{"formula": "cubic AgZn5", "sg": "F-43m, cubic", "xc": "DFT (PBEsol)", "remark": "doubtful", "energy relative to the P-62m structure [meV/atom]": 76.91}